{"formula": "YbUSi2O7", "sg": "C2, No. 5", "xc": "r2SCAN+U", "average volume per atom [Å^3/atom]": 13.6}